Relaxed structures from a DFT study of an O vacancy near the interface of orthorhombic Hf0.5Zr0.5O2(100) on amorphous Al2O3

They can include metastable forms and reference structures, such as a clean host or a free molecule. Learned potentials proposed many of the starting structures, and made any amorphous part.

A periodic cell (Al54Hf25O180Zr25, charge +2), relaxed in HSE06:
284
Lattice="11.3069 0 0 0.0483 11.343 0 0 0 24.4208" pbc="T T T"
O 7.098 3.934 0.019
O 4.528 10.819 0.046
O 6.265 1.558 0.083
O 3.621 8.195 0.14
O 1.337 3.401 0.154
O 4.697 4.499 0.248
O 8.543 6.127 0.182
O 7.416 8.773 0.173
O 10.051 10.119 0.422
O 11.083 6.265 0.451
O 9.097 2.237 0.569
O 1.827 10.985 0.57
Zr 6.499 11.049 0.908
Zr 4.112 6.357 1.041
Zr 10.843 8.107 1.043
Zr 1.915 1.665 1.141
Zr 8.859 4.275 1.13
Hf 5.567 2.995 1.449
Hf 1.102 5.039 1.406
Hf 3.363 9.835 1.393
Hf 7.444 7.245 1.516
Hf 9.906 0.632 1.572
O 3.781 1.828 1.785
O 8.178 11.003 1.992
O 10.624 4.253 2.192
O 5.776 6.377 2.321
O 9.339 7.949 2.351
O 5.126 10.189 2.408
O 0.426 1.175 2.501
O 7.307 3.431 2.539
O 2.771 5.653 2.555
O 6.049 1.225 2.714
O 1.613 3.405 2.768
O 8.275 5.712 2.789
O 0.402 6.877 2.801
O 3.502 8.172 2.753
O 10.595 10.284 2.882
O 7.084 8.594 3.127
O 2.649 10.941 3.064
O 9.418 1.817 3.232
O 4.894 3.98 3.166
Zr 4.357 0.621 3.732
Zr 8.805 9.684 3.71
Zr 11.14 2.917 3.809
Zr 6.558 5.132 3.87
Hf 9.873 6.379 4.014
Zr 2.069 7.349 3.978
Hf 7.57 1.851 4.078
Hf 3.109 4.047 4.11
Hf 5.295 8.604 4.078
Hf 0.821 10.955 4.107
O 3.207 2.014 4.605
O 1.039 8.946 4.568
O 7.774 11.144 4.641
O 10.07 4.412 4.696
O 5.447 6.613 4.74
O 9.277 8.092 5.027
O 0.152 1.315 5.143
O 4.699 10.362 5.072
O 6.953 3.554 5.168
O 2.469 5.769 5.151
O 5.822 1.288 5.377
O 1.342 3.543 5.402
O 8.136 5.855 5.354
O 3.583 8.083 5.439
O 10.413 10.378 5.445
O 11.327 6.632 5.597
O 8.866 2.066 5.821
O 4.39 4.284 5.814
O 6.636 8.861 5.759
O 2.131 11.124 5.818
Zr 1.962 1.792 6.43
Zr 8.751 4.101 6.423
Zr 11.025 8.648 6.382
Zr 6.522 10.89 6.39
Zr 4.261 6.337 6.469
Hf 9.981 0.631 6.734
Hf 0.97 5.134 6.732
Hf 7.769 7.433 6.706
Hf 3.264 9.703 6.746
Hf 5.511 2.864 6.762
O 3.792 1.738 7.306
O 10.587 4.018 7.303
O 6.112 6.273 7.259
O 1.54 8.608 7.27
O 8.318 10.84 7.307
O 0.466 1.119 7.729
O 2.729 5.663 7.708
O 9.549 7.956 7.697
O 7.274 3.422 7.756
O 5.056 10.21 7.773
O 6.149 1.156 8.048
O 8.461 5.685 7.981
O 3.9 7.957 8.024
O 10.648 10.213 8.035
O 1.612 3.402 8.058
O 0.374 6.334 8.381
O 7.185 8.534 8.429
O 9.418 1.783 8.476
O 4.91 4.013 8.471
O 2.7 10.818 8.487
Zr 6.651 5.156 9.028
Zr 2.13 7.386 9.014
Zr 4.401 0.575 9.06
Zr 11.12 2.863 9.064
Zr 8.857 9.719 9.086
Hf 0.836 10.816 9.302
Hf 7.623 1.845 9.432
Hf 3.119 3.995 9.384
Hf 9.902 6.385 9.354
Hf 5.406 8.572 9.414
O 5.402 6.537 9.824
O 3.215 1.963 9.945
O 0.955 8.812 9.911
O 10.101 4.375 9.996
O 7.742 11.172 9.982
O 2.459 5.736 10.231
O 0.216 1.197 10.292
O 7.05 3.591 10.34
O 9.321 8.114 10.391
O 8.091 5.883 10.546
O 4.762 10.329 10.5
O 10.327 10.434 10.637
O 5.758 1.344 10.729
O 1.328 3.479 10.729
O 3.544 8.058 10.665
O 6.812 8.902 10.993
O 8.912 2.026 11.161
O 4.376 4.234 11.22
O 11.151 6.614 11.153
O 2.123 10.923 11.188
Zr 1.877 1.553 11.539
Zr 4.111 6.278 11.638
Zr 11.075 8.757 11.648
Zr 8.632 4.155 11.666
Zr 6.523 10.86 11.713
Hf 0.806 5.054 11.895
Hf 7.886 7.417 11.96
Hf 3.395 9.535 12.119
Hf 10.007 0.608 12.192
Hf 5.321 2.728 12.243
O 5.912 6.855 12.327
O 10.46 4.127 12.656
O 2.366 5.918 12.733
O 8.441 10.681 12.721
O 3.413 1.97 12.768
O 1.512 8.535 12.785
O 0.383 1.64 12.93
O 7.101 3.379 12.965
O 8.32 5.707 13.097
O 9.685 8.086 13.117
O 11.125 10.351 13.116
O 6.111 0.91 13.229
O 5.213 9.789 13.172
O 3.819 7.703 13.425
O 7.399 8.247 13.838
O 9.421 1.979 13.909
Al 10.965 2.982 13.949
O 1.37 3.86 13.93
Al 5.63 7.805 13.883
O 2.876 10.434 13.906
Al 2.115 7.159 14.046
O 4.411 3.793 14.13
Al 8.675 9.507 14.09
Al 2.89 2.888 14.203
Al 1.204 9.911 14.201
Al 7.905 2.722 14.373
O 0.319 6.37 14.452
Al 7.673 5.747 14.739
Al 10.188 7.355 14.723
O 5.921 6.083 14.77
Al 6.403 0.326 14.857
Al 4.213 9.942 15.017
Al 4.472 5.171 15.189
O 1.586 8.419 15.289
O 7.785 10.55 15.282
O 8.069 4.145 15.419
Al 0.963 4.967 15.403
O 2.757 5.814 15.362
O 10.036 9.046 15.403
O 6.992 1.808 15.523
O 5.269 8.522 15.485
O 2.379 2.065 15.564
O 10.798 3.88 15.584
O 8.939 6.588 15.728
O 0.785 10.96 15.655
O 5.074 11.303 15.827
Al 1.704 0.864 16.523
O 3.232 9.933 16.538
Al 9.362 4.001 16.639
Al 11.017 9.952 16.596
O 4.448 4.876 16.941
Al 2.205 8.628 16.949
Al 6.126 8.132 16.982
Al 8.216 10.297 16.975
Al 7.335 1.979 17.216
O 9.086 2.334 17.247
O 1.157 5.235 17.228
O 7.865 8.615 17.328
O 6.655 6.437 17.377
Al 2.921 5.654 17.466
O 9.823 10.905 17.459
Al 4.355 10.967 17.505
Al 8.554 6.859 17.622
O 7.331 0.289 17.811
O 0.509 1.368 17.757
O 3.085 7.375 17.776
O 0.705 9.139 17.821
O 2.823 0.622 17.894
Al 5.944 4.846 17.886
O 5.356 9.391 17.926
O 6.46 3.202 17.967
O 8.969 5.066 17.99
Al 10.143 1.226 18.138
O 10.302 7.119 18.331
Al 0.225 5.837 18.621
O 5.066 0.187 19.066
Al 1.653 1.064 19.195
O 3.091 5.334 19.293
Al 0.056 8.32 19.334
Al 6.925 0.066 19.524
O 1.219 6.99 19.509
Al 4.994 9.247 19.614
O 10.15 2.065 19.743
O 5.823 4.937 19.651
O 7.887 6.793 19.666
Al 3.056 7.244 19.746
O 1.649 2.816 19.768
O 10.835 4.707 19.79
Al 9.039 5.139 19.935
O 4.962 7.496 19.872
O 3.21 9.205 19.855
O 0.536 11.17 20.014
O 9.837 8.92 20.136
O 8.729 0.123 20.195
Al 3.022 3.875 20.239
O 4.42 2.822 20.295
Al 6.233 6.44 20.346
Al 4.428 1.075 20.429
O 6.794 1.63 20.357
Al 0.042 3.155 20.399
Al 6.255 3.373 20.409
O 8.124 3.713 20.366
O 6.456 9.953 20.406
O 2.756 0.536 20.558
Al 8.578 1.954 20.663
Al 10.261 10.589 20.702
Al 2.047 10.223 20.775
Al 8.785 7.723 20.906
O 0.82 8.919 21.031
O 9.342 6.155 21.525
O 3.061 7.161 21.826
O 2.455 4.299 21.934
O 5.002 0.322 21.962
O 0.161 2.735 22.118
O 6.399 6.256 22.078
O 7.886 8.61 22.121
Al 6.291 10.338 22.127
O 6.161 3.536 22.246
O 8.697 2.04 22.443
O 0.436 6.439 22.446
Al 0.231 8.199 22.518
O 2.789 10.079 22.452
O 10.389 10.393 22.456
Al 2.081 5.925 22.623
O 5.335 8.891 22.572
Al 3.624 8.537 22.805
Al 1.74 2.97 22.898
Al 3.623 0.165 23.07
Al 6.618 7.765 23.12
Al 7.203 2.51 23.31
Al 10.022 6.009 23.269
O 2.7 1.607 23.405
Al 10.155 2.469 23.44
Al 6.035 4.982 23.397
O 9.95 7.977 23.423
O 7.463 10.86 23.354
Al 8.853 9.566 23.459
O 9.942 4.235 23.715
Al 0.268 10.655 23.915
O 0.889 8.906 24.019
O 11.156 1.073 24.229
O 5.912 6.674 24.343
O 2.394 5.844 24.366

A periodic cell (Al54Hf25O180Zr25, charge +1, net moment 1 μB), relaxed in HSE06:
284
Lattice="11.3069 0 0 0.0483 11.343 0 0 0 24.4208" pbc="T T T"
O 7.116 3.944 0.014
O 6.225 1.583 0.078
O 3.59 8.175 0.136
O 7.5 8.7 0.122
O 4.489 10.801 0.084
O 1.367 3.389 0.162
O 4.708 4.492 0.237
O 8.611 6.108 0.172
O 10.069 10.055 0.411
O 11.133 6.48 0.511
O 9.065 2.205 0.552
O 1.79 10.955 0.569
Zr 6.459 11.088 0.917
Zr 4.132 6.359 1.044
Zr 1.907 1.639 1.132
Zr 8.863 4.251 1.141
Zr 11.101 8.282 1.311
Hf 1.071 5.065 1.387
Hf 3.305 9.784 1.422
Hf 5.549 3.016 1.452
Hf 7.527 7.225 1.502
Hf 9.896 0.611 1.554
O 3.773 1.821 1.798
O 8.174 10.972 1.975
O 10.634 4.181 2.145
O 5.864 6.281 2.271
O 9.4 7.929 2.399
O 5.111 10.204 2.433
O 0.422 1.15 2.503
O 7.299 3.42 2.545
O 2.763 5.66 2.524
O 6.054 1.22 2.701
O 1.609 3.411 2.774
O 8.321 5.682 2.794
O 3.679 8.104 2.751
O 10.607 10.237 2.861
O 0.368 6.684 2.98
O 7.096 8.57 3.111
O 2.653 10.922 3.093
O 9.413 1.786 3.22
O 4.877 3.973 3.179
Zr 4.356 0.625 3.722
Zr 8.798 9.663 3.701
Zr 11.143 2.906 3.792
Zr 6.569 5.135 3.858
Zr 2.116 7.386 3.888
Hf 9.869 6.378 4.048
Hf 7.567 1.845 4.074
Hf 3.083 4.06 4.105
Hf 5.316 8.633 4.08
Hf 0.82 10.929 4.106
O 3.196 2.016 4.61
O 1.009 8.902 4.583
O 7.755 11.128 4.631
O 10.046 4.378 4.683
O 5.436 6.617 4.709
O 0.155 1.304 5.136
O 2.432 5.801 5.122
O 9.241 8.103 5.066
O 4.699 10.378 5.092
O 6.945 3.544 5.168
O 5.818 1.292 5.37
O 1.333 3.547 5.408
O 8.108 5.844 5.367
O 3.578 8.104 5.421
O 10.408 10.375 5.435
O 11.207 6.605 5.727
O 8.857 2.05 5.819
O 4.366 4.294 5.82
O 6.634 8.862 5.778
O 2.116 11.108 5.822
Zr 1.957 1.792 6.419
Zr 8.747 4.095 6.414
Zr 4.249 6.35 6.44
Zr 11.016 8.639 6.394
Zr 6.519 10.896 6.388
Hf 9.984 0.625 6.727
Hf 5.502 2.872 6.749
Hf 0.957 5.142 6.731
Hf 7.771 7.432 6.711
Hf 3.265 9.702 6.748
O 3.788 1.734 7.303
O 10.58 4.006 7.306
O 6.095 6.277 7.254
O 1.536 8.604 7.28
O 8.319 10.836 7.307
O 0.463 1.119 7.728
O 2.727 5.672 7.697
O 9.543 7.961 7.733
O 7.268 3.423 7.752
O 5.056 10.212 7.782
O 6.147 1.16 8.041
O 8.456 5.685 7.983
O 3.899 7.962 8.018
O 10.648 10.214 8.034
O 1.61 3.4 8.06
O 0.382 6.315 8.424
O 7.182 8.531 8.439
O 9.415 1.78 8.475
O 4.907 4.006 8.474
O 2.699 10.82 8.491
Zr 6.643 5.16 9.019
Zr 2.128 7.386 9.012
Zr 4.399 0.58 9.055
Zr 11.116 2.866 9.059
Zr 8.855 9.718 9.086
Hf 0.835 10.818 9.301
Hf 7.62 1.849 9.425
Hf 3.114 3.998 9.377
Hf 9.896 6.391 9.357
Hf 5.401 8.575 9.412
O 5.398 6.539 9.827
O 3.214 1.968 9.946
O 0.953 8.814 9.917
O 10.092 4.374 9.999
O 7.735 11.174 9.979
O 2.466 5.737 10.231
O 0.215 1.199 10.294
O 7.049 3.595 10.335
O 9.317 8.12 10.405
O 8.084 5.888 10.546
O 4.759 10.335 10.502
O 10.325 10.437 10.635
O 5.755 1.349 10.725
O 1.324 3.483 10.728
O 3.543 8.061 10.666
O 6.804 8.904 10.998
O 8.908 2.028 11.16
O 4.377 4.236 11.223
O 11.142 6.618 11.166
O 2.123 10.928 11.19
Zr 1.877 1.558 11.538
Zr 4.111 6.28 11.639
Zr 8.629 4.161 11.661
Zr 11.073 8.76 11.652
Zr 6.521 10.862 11.71
Hf 0.804 5.057 11.896
Hf 7.885 7.421 11.964
Hf 3.394 9.539 12.119
Hf 10.008 0.614 12.187
Hf 5.321 2.73 12.239
O 5.91 6.853 12.334
O 10.455 4.131 12.657
O 2.362 5.929 12.729
O 8.444 10.686 12.717
O 3.411 1.98 12.77
O 1.511 8.54 12.788
O 0.383 1.649 12.929
O 7.101 3.381 12.962
O 8.316 5.711 13.098
O 9.686 8.091 13.126
O 11.127 10.358 13.114
O 6.108 0.912 13.223
O 5.21 9.792 13.171
O 3.82 7.708 13.431
O 7.397 8.258 13.833
O 9.422 1.984 13.907
Al 10.963 2.989 13.949
O 1.366 3.874 13.92
Al 5.632 7.809 13.887
O 2.875 10.44 13.904
Al 2.114 7.164 14.049
O 4.411 3.804 14.134
Al 8.677 9.513 14.089
Al 2.888 2.905 14.2
Al 1.204 9.917 14.203
Al 7.911 2.734 14.37
O 0.318 6.378 14.46
Al 7.683 5.758 14.746
Al 10.188 7.364 14.74
O 5.929 6.091 14.785
Al 6.404 0.334 14.855
Al 4.215 9.947 15.014
Al 4.477 5.18 15.197
O 1.585 8.426 15.291
O 7.787 10.559 15.276
O 8.079 4.153 15.417
Al 0.964 4.972 15.406
O 2.759 5.819 15.357
O 10.04 9.061 15.403
O 6.993 1.82 15.512
O 5.279 8.532 15.487
O 2.358 2.094 15.562
O 10.799 3.886 15.585
O 0.782 10.974 15.649
O 8.933 6.604 15.735
O 5.069 11.316 15.814
Al 1.679 0.89 16.519
O 3.239 9.931 16.532
Al 9.363 4.013 16.649
Al 11.022 9.963 16.599
O 4.453 4.896 16.95
Al 6.13 8.152 16.992
Al 2.208 8.636 16.954
Al 8.221 10.311 16.971
Al 7.331 1.997 17.208
O 1.164 5.234 17.225
O 9.083 2.346 17.258
O 7.865 8.636 17.333
O 6.656 6.466 17.421
Al 2.922 5.657 17.476
O 9.825 10.914 17.454
Al 4.346 10.989 17.498
Al 8.56 6.885 17.68
O 7.329 0.306 17.785
O 0.492 1.385 17.758
O 3.082 7.377 17.781
O 0.715 9.159 17.822
O 2.798 0.62 17.875
O 6.449 3.222 17.944
Al 5.947 4.867 17.905
O 5.344 9.409 17.926
O 8.971 5.081 17.993
Al 10.129 1.228 18.161
O 10.329 7.141 18.28
Al 0.217 5.844 18.608
O 5.067 0.277 19.008
Al 1.647 1.063 19.191
O 3.094 5.332 19.299
Al 0.045 8.329 19.326
Al 6.896 0.088 19.492
O 1.211 6.99 19.508
Al 4.984 9.215 19.609
O 5.854 4.957 19.668
O 7.976 6.812 19.729
O 10.161 2.065 19.762
O 1.653 2.816 19.767
O 10.838 4.706 19.768
Al 3.052 7.235 19.759
O 4.978 7.478 19.877
O 3.21 9.193 19.856
Al 9.029 5.128 19.956
O 0.533 11.168 20.006
O 8.719 0.132 20.137
Al 3.03 3.865 20.238
O 9.838 8.898 20.154
O 4.431 2.826 20.301
O 8.115 3.683 20.323
Al 6.302 6.469 20.345
Al 4.449 1.073 20.437
O 6.781 1.625 20.377
Al 0.048 3.165 20.404
Al 6.259 3.378 20.418
O 6.397 9.993 20.364
O 2.768 0.53 20.536
Al 8.574 1.947 20.659
Al 10.241 10.585 20.688
Al 2.046 10.226 20.768
O 0.828 8.922 21.017
Al 8.906 7.693 21.148
O 9.314 5.984 21.568
O 3.042 7.155 21.822
O 2.489 4.271 21.937
O 5.01 0.296 21.967
O 0.174 2.739 22.122
O 6.416 6.267 22.084
O 7.742 8.709 22.055
Al 6.33 10.281 22.109
O 6.172 3.544 22.248
O 8.704 2.073 22.438
O 2.77 10.083 22.449
O 10.313 10.531 22.444
O 0.461 6.349 22.459
Al 0.272 8.108 22.459
Al 2.117 5.884 22.631
O 5.29 8.896 22.588
Al 3.589 8.537 22.81
Al 1.755 2.956 22.906
O 9.859 7.974 22.905
Al 3.639 0.142 23.078
Al 6.587 7.78 23.119
Al 7.206 2.512 23.316
Al 10.047 6.005 23.29
O 2.7 1.58 23.406
Al 10.169 2.467 23.446
Al 6.05 4.991 23.394
Al 8.856 9.563 23.422
O 7.433 10.862 23.397
O 10.051 4.234 23.802
O 0.807 8.893 23.927
Al 0.236 10.643 23.856
O 11.152 1.071 24.239
O 5.912 6.679 24.34
O 2.421 5.812 24.363

A periodic cell (Al54Hf25O180Zr25), relaxed in HSE06:
284
Lattice="11.3069 0 0 0.0483 11.343 0 0 0 24.4208" pbc="T T T"
O 7.118 3.957 0.038
O 6.205 1.591 0.088
O 3.61 8.165 0.121
O 7.531 8.667 0.108
O 4.469 10.776 0.102
O 1.38 3.385 0.163
O 4.707 4.487 0.233
O 8.638 6.099 0.178
O 10.078 10.064 0.417
O 9.004 2.189 0.51
O 11.162 6.481 0.517
O 1.778 10.968 0.556
Zr 6.409 11.102 0.939
Zr 4.135 6.373 1.048
Zr 1.904 1.634 1.135
Zr 8.869 4.244 1.149
Zr 11.182 8.286 1.342
Hf 1.079 5.067 1.391
Hf 9.871 0.606 1.547
Hf 5.538 3.034 1.459
Hf 7.56 7.216 1.508
Hf 3.227 9.722 1.462
O 3.772 1.829 1.803
O 8.15 10.962 1.968
O 10.647 4.109 2.103
O 5.906 6.228 2.245
O 9.434 7.926 2.441
O 0.41 1.145 2.49
O 2.778 5.645 2.511
O 5.085 10.213 2.462
O 7.297 3.418 2.554
O 6.05 1.222 2.703
O 3.784 8.056 2.738
O 1.615 3.404 2.783
O 8.346 5.669 2.798
O 10.563 10.273 2.876
O 0.351 6.57 3.027
O 7.093 8.558 3.102
O 2.652 10.943 3.108
O 9.397 1.785 3.208
O 4.875 3.968 3.199
Zr 4.348 0.635 3.718
Zr 8.785 9.658 3.7
Zr 11.14 2.898 3.781
Zr 2.094 7.449 3.785
Zr 6.573 5.137 3.856
Hf 7.561 1.849 4.073
Hf 3.068 4.086 4.106
Hf 9.865 6.392 4.062
Hf 5.316 8.659 4.082
Hf 0.81 10.9 4.087
O 3.194 2.026 4.623
O 0.964 8.882 4.62
O 7.739 11.129 4.635
O 10.031 4.364 4.669
O 5.445 6.627 4.7
O 0.155 1.292 5.122
O 2.411 5.821 5.108
O 9.217 8.114 5.095
O 4.696 10.399 5.113
O 6.944 3.545 5.174
O 5.816 1.304 5.374
O 1.321 3.548 5.408
O 8.098 5.843 5.374
O 3.57 8.131 5.395
O 10.394 10.375 5.448
O 8.856 2.048 5.819
O 4.359 4.309 5.827
O 11.153 6.596 5.776
O 6.629 8.872 5.791
O 2.104 11.1 5.824
Zr 1.955 1.788 6.4
Zr 8.75 4.096 6.405
Zr 4.228 6.37 6.403
Zr 11.008 8.64 6.401
Zr 6.515 10.907 6.387
Hf 9.984 0.625 6.719
Hf 5.496 2.882 6.741
Hf 0.962 5.153 6.712
Hf 7.762 7.434 6.71
Hf 3.264 9.706 6.742
O 3.784 1.734 7.304
O 10.58 4.008 7.304
O 6.077 6.282 7.254
O 1.532 8.61 7.294
O 8.315 10.842 7.316
O 0.459 1.123 7.726
O 7.264 3.426 7.75
O 2.728 5.68 7.696
O 9.53 7.965 7.756
O 5.054 10.216 7.794
O 6.145 1.165 8.041
O 8.45 5.687 7.984
O 3.896 7.968 8.01
O 10.644 10.216 8.04
O 1.612 3.403 8.054
O 0.383 6.314 8.435
O 7.175 8.533 8.448
O 9.412 1.786 8.477
O 4.906 4 8.482
O 2.697 10.828 8.497
Zr 4.395 0.589 9.047
Zr 11.115 2.873 9.044
Zr 6.633 5.167 9.007
Zr 2.125 7.39 9.004
Zr 8.851 9.721 9.082
Hf 0.832 10.822 9.296
Hf 7.616 1.857 9.416
Hf 3.107 4.008 9.364
Hf 9.891 6.398 9.35
Hf 5.392 8.582 9.405
O 5.391 6.545 9.83
O 3.213 1.977 9.947
O 0.951 8.819 9.923
O 10.089 4.378 9.999
O 7.731 11.181 9.982
O 2.465 5.741 10.232
O 0.212 1.202 10.292
O 7.046 3.6 10.333
O 9.312 8.125 10.414
O 8.078 5.893 10.544
O 4.755 10.341 10.509
O 10.321 10.442 10.637
O 5.751 1.355 10.722
O 1.32 3.489 10.721
O 3.538 8.068 10.667
O 6.796 8.907 11.004
O 8.904 2.032 11.162
O 4.375 4.243 11.229
O 11.136 6.624 11.17
O 2.122 10.933 11.195
Zr 1.877 1.565 11.529
Zr 4.108 6.285 11.636
Zr 11.07 8.764 11.65
Zr 8.629 4.166 11.651
Zr 6.522 10.867 11.702
Hf 0.801 5.063 11.887
Hf 7.882 7.424 11.96
Hf 3.394 9.545 12.118
Hf 10.01 0.619 12.178
Hf 5.322 2.735 12.23
O 5.908 6.853 12.338
O 10.456 4.136 12.655
O 2.356 5.935 12.727
O 8.444 10.69 12.716
O 3.411 1.984 12.767
O 1.509 8.544 12.792
O 0.385 1.653 12.925
O 7.1 3.384 12.959
O 8.316 5.713 13.095
O 9.684 8.093 13.128
O 11.124 10.361 13.115
O 6.105 0.913 13.218
O 5.209 9.794 13.183
O 3.819 7.71 13.434
O 7.396 8.26 13.832
O 9.428 1.985 13.904
Al 10.966 2.993 13.944
O 1.367 3.878 13.918
Al 5.632 7.81 13.889
O 2.875 10.442 13.907
Al 2.113 7.167 14.049
O 4.409 3.804 14.14
Al 8.68 9.513 14.084
Al 2.887 2.906 14.197
Al 1.204 9.917 14.2
Al 7.915 2.733 14.361
O 0.316 6.381 14.467
Al 7.685 5.753 14.744
Al 10.183 7.364 14.74
Al 6.405 0.328 14.845
O 5.931 6.088 14.789
Al 4.218 9.945 15.012
Al 4.476 5.181 15.2
O 1.587 8.428 15.293
O 7.786 10.553 15.273
O 8.089 4.149 15.411
Al 0.966 4.973 15.404
O 2.759 5.822 15.355
O 10.041 9.059 15.405
O 7.005 1.81 15.499
O 5.281 8.527 15.492
O 2.35 2.095 15.558
O 10.803 3.883 15.585
O 0.782 10.972 15.647
O 8.928 6.605 15.734
O 5.072 11.315 15.813
Al 1.674 0.892 16.516
O 3.245 9.929 16.532
Al 9.367 4.003 16.65
Al 11.024 9.96 16.598
O 4.449 4.899 16.953
Al 6.129 8.149 16.998
Al 2.212 8.636 16.956
Al 8.221 10.306 16.968
Al 7.335 1.99 17.195
O 1.167 5.233 17.225
O 9.087 2.336 17.262
O 7.864 8.631 17.334
O 6.655 6.463 17.428
O 9.824 10.908 17.45
Al 2.922 5.659 17.483
Al 4.349 10.991 17.499
Al 8.561 6.882 17.686
O 7.324 0.301 17.774
O 0.486 1.378 17.757
O 3.087 7.378 17.78
O 0.719 9.161 17.821
O 2.797 0.622 17.866
O 6.452 3.227 17.898
Al 5.945 4.863 17.908
O 5.348 9.412 17.931
O 8.984 5.079 17.99
Al 10.125 1.216 18.177
O 10.333 7.146 18.273
Al 0.216 5.846 18.604
O 5.067 0.289 19.007
Al 1.647 1.062 19.187
O 3.1 5.331 19.302
Al 0.048 8.331 19.327
Al 6.895 0.094 19.485
O 1.215 6.991 19.5
Al 4.992 9.212 19.616
O 5.86 4.943 19.673
O 7.987 6.805 19.727
O 10.171 2.077 19.763
O 1.661 2.818 19.756
O 10.846 4.71 19.769
Al 3.056 7.234 19.768
O 4.989 7.473 19.871
O 3.217 9.19 19.853
Al 9.037 5.129 19.963
O 0.531 11.168 20
O 8.735 0.142 20.103
O 9.838 8.899 20.148
Al 3.037 3.864 20.243
O 4.439 2.825 20.324
O 8.117 3.686 20.318
Al 6.311 6.46 20.346
Al 4.448 1.069 20.448
O 6.789 1.629 20.368
Al 0.061 3.171 20.406
O 6.401 10.004 20.364
O 2.768 0.526 20.523
Al 6.265 3.378 20.462
Al 8.58 1.953 20.651
Al 10.242 10.583 20.688
Al 2.052 10.225 20.768
O 0.83 8.921 21.01
Al 8.918 7.693 21.161
O 9.322 5.979 21.571
O 3.046 7.156 21.81
O 2.493 4.272 21.933
O 5.006 0.286 21.972
O 7.742 8.711 22.046
O 0.189 2.74 22.119
O 6.426 6.256 22.082
Al 6.335 10.278 22.116
O 6.207 3.529 22.277
O 8.719 2.067 22.421
O 2.779 10.079 22.439
O 10.311 10.537 22.442
O 0.47 6.35 22.456
Al 0.277 8.11 22.46
Al 2.127 5.886 22.634
O 5.298 8.885 22.573
Al 3.598 8.537 22.81
Al 1.768 2.957 22.912
O 9.862 7.974 22.885
Al 3.642 0.129 23.103
Al 6.596 7.773 23.119
Al 10.063 6.003 23.302
O 2.708 1.577 23.397
Al 7.257 2.503 23.372
Al 10.174 2.465 23.436
Al 6.055 4.986 23.409
Al 8.859 9.558 23.441
O 7.425 10.853 23.414
O 10.054 4.225 23.796
O 0.812 8.902 23.915
Al 0.233 10.649 23.864
O 11.137 1.083 24.239
O 5.919 6.674 24.335
O 2.438 5.802 24.356
